DFT results

Q: What does r²SCAN give for the (101) surface of Ti3Ta2C4 (C2/m)?
A: The vacuum work function is 3.70 eV.

Task: estimate the r²SCAN result for Ca2Sc2Sn2O (I4/mmm).
Answer: B0 64 GPa

Task: estimate the r²SCAN result for rock-salt GaN (Fm-3m, #225).
Answer: elastic shear modulus 163 GPa and elastic modulus 400 GPa
Measurements on GaN (P63mc) find a Young's modulus of 294 GPa. Measurements on GaN (hexagonal, P63mc) find a shear modulus of 121 GPa (Voigt average of measured single-crystal stiffnesses).

Task: estimate the r²SCAN result for MgAs2 (I4122).
Answer: κL along a at 300 K (BTE, r2SCAN) 6.26 W/m·K, lattice thermal conductivity along the b axis at 300 K (BTE, r2SCAN) 6.26 W/m·K, lattice thermal conductivity along the c axis at 300 K (BTE, r2SCAN) 9.18 W/m·K, phonon mean free path at 50% cumulative lattice thermal conductivity at 300 K (BTE, r2SCAN) 68.7 nm, isotopically pure average lattice thermal conductivity at 300 K (r2SCAN, BTE) 7.30 W/m·K and four-phonon contribution to the total scattering rate of heat-carrying phonons at 300 K (BTE, r2SCAN) 7.8 %

Q: What does HSE06, with r2SCAN's spin-orbit correction give for Li2GeO3 (Cmc21)?
A: The calculated energy gap of the photodiode's absorbing layer is 5.67 eV.

Task: estimate the Boltzmann equation in r2SCAN result for Al1 Cu1 S4 Zn2 (I-42m, #121).
Answer: ratio of largest to smallest principal lattice thermal conductivity at 300 K from the phonon Boltzmann equation at the r²SCAN level 1.01, κ_lat along the lowest-conductivity axis (T = 300 K, BTE, r²SCAN) 12.13 W/m·K, mean relative phonon linewidth at 300 K (r2SCAN) 2.4 % and orientation-averaged phonon thermal conductivity at 300 K from r²SCAN Boltzmann transport calculations 12.18 W/m·K

Task: estimate the r2SCAN, from the Fermi surface result for Al3 C1 Nb3 (Fd-3m, #227).
Answer: mean plasma frequency 2.55 eV

Task: estimate the r2SCAN+rVV10 result for the Co7 Fe3(510) surface (C2/m, #12).
Answer: vacuum work function 4.95 eV

Q: What does derived from AMSET without the carriers' screening of phonons (r2SCAN's bands fitted to HSE06's, with spin-orbit coupling), and from the phonons' Boltzmann equation (r2SCAN+rVV10) give for tetragonal TlInTe2 (I4/mcm)?
A: The figure of merit zT at 300 K and optimal hole doping, with κl from first principles is 0.1325.

Task: estimate the r²SCAN result for As3 Se1 Zr2 (P4mm, #99).
Answer: volume 19.5 Å³ per atom

Task: estimate the Meep, on r2SCAN result for H2 Rh2 Zn1 (I4/mmm, #139).
Answer: photomask dense-line image contrast 99.9 % and best focus (BF) difference between two pitches on the photomask 10.2 nm

Q: What does r²SCAN give for the Ga1 K1 Na2 O3(110) surface (Pnma, #62)?
A: The surface energy σ is 0.68 J m⁻².

Task: estimate the r²SCAN result for Gd5Ru2O12 (C2/m).
Answer: volume 13.6 Å³ per atom

Task: estimate the r²SCAN result for Cu1 Nb1 O3 (C2/m, #12).
Answer: ρ 4.93 g/cm³, E_hull (compound itself excluded from the hull) 32 meV per atom and atomisation energy per atom 5.91 eV/atom

Task: estimate the r2SCAN+rVV10 result for the kesterite Cu2MgSnS4(101) surface.
Answer: surface energy σ 0.68 J m⁻²

Task: estimate the AMSET without the carriers' screening of phonons (r2SCAN's bands fitted to HSE06's, with spin-orbit coupling) result for Hg1 Mg1 Se2 (Pmn2_1, #31).
Answer: hole mobility at 600 K (AMSET) 8 cm2/V·s, p-type PF_max (AMSET, 600 K) 4.4 μW/(cm K²), thermoelectric power from AMSET for 10¹⁹ holes/cm³ at 600 K 393 μV K⁻¹, ZT_max (p-type, T = 600 K, κph assumed) 0.24, hole mobility μh at 600 K along the second-highest-mobility axis (AMSET) 4 cm2/V·s and inverse hole lifetime due to polar phonons in the impurity-free crystal at 600 K 320.6 per ps